{"formula": "GaAlO3", "sg": "P2_1", "case": "+1.5% strain along [100], no Poisson relaxation", "xc": "PBE", "remark": "doubtful", "directional harmonic mean hole mass ⟨1/mh*⟩⁻¹ [m₀]": 4.059}
{"formula": "ordered Cd0.25Zn0.75Te", "sg": "P-43m", "xc": "PBEsol", "remark": "doubtful", "average high-frequency dielectric constant": 9.264, "polarization-averaged long-wavelength refractive index": 3.044}
{"formula": "Hg3SeTe2", "sg": "P-3m1", "xc": "PBEsol", "cell volume per atom [A^3/atom]": 25.7}
{"formula": "α-lithium oxide", "xc": "LDA", "directional harmonic mean hole mass ⟨1/mh*⟩⁻¹ [m₀]": 1.342}
{"formula": "Ta7W", "sg": "Im-3m", "case": "(001) plane strained biaxially by +3%", "xc": "PBE", "cell volume per atom [A^3/atom]": 18.3}
{"formula": "ZrTa3Nb4N8", "sg": "P3m1", "case": "under 6 GPa pressure", "xc": "PBE", "cell volume per atom [A^3/atom]": 10.7}
{"formula": "GeSe", "case": "sheet, -1.5% biaxial strain in its plane", "xc": "PBEsol", "⟨dNN⟩ [Å]": 2.507, "geometric thickness (center to center of the outermost atoms) [Å]": 2.680, "distance from germanium to the closest atom in its first coordination shell [Å]": 2.507, "maximum first-shell bond length around germanium [Å]": 2.667}
{"formula": "La2Au4AgPb", "sg": "R-3m", "case": "(10-10) plane strained biaxially by -3%", "xc": "PET-MAD-S 1.6 (machine-learned potential)", "cell volume per atom [A^3/atom]": 23.4}
{"formula": "GeCSi6", "sg": "Cm", "case": "(100) in-plane biaxial strain of -3.6%, no out-of-plane cell relaxation", "xc": "r2SCAN", "N(E) within ~0.2 eV of EF [states/eV per atom]": 0.089, "E_strain [meV/atom]": 38.96, "average in-plane stress (σxx + σyy)/2 (tensile > 0) [GPa]": -10.18}
{"formula": "CSi2O6", "sg": "C2", "xc": "GW (G₀W₀@PBE)", "calculated direct band gap [eV]": 9.382}
{"formula": "B2 cobalt aluminide", "observed": "density = 6.04 g/cm³ (cubic, theoretical density), a = 2.862 Å (CsCl type)", "xc": "PBEsol", "crystallographic density Dx [g cm⁻³]": 6.344, "⟨dNN⟩ [Å]": 2.444, "unit cell dimension a [Å]": 2.823, "mean bond length between the Al site and its 8 nearest neighbours [Å]": 2.444}
{"formula": "ordered W0.5Mo0.5S2", "sg": "Pm", "case": "(001) plane strained biaxially by +0.75%", "xc": "rev-vdW-DF2", "cell volume per atom [A^3/atom]": 18.2}
{"formula": "1T-SnSe2", "sg": "P-3m1", "case": "-1.5% uniaxial strain along [0001]", "xc": "MACE-MPA-0+D3(BJ) (machine-learned potential)", "remark": "without LO-TO splitting", "highest optical phonon frequency at Γ [cm^-1]": 212}
{"formula": "Hf2ZrTiO8", "sg": "P-4m2", "case": "(001) plane strained biaxially by +0.8%", "xc": "PBE0", "calculated direct band gap [eV]": 4.801}
{"formula": "MgCdGa4O8", "sg": "F-43m", "case": "(001) plane strained biaxially by -1%", "xc": "LDA", "cell volume per atom [A^3/atom]": 10.8}
{"formula": "SrPbCuO3", "sg": "Imm2", "case": "under 10 GPa pressure", "xc": "PBE+D3", "N(E) within ~0.2 eV of EF [states/eV per atom]": 0.129}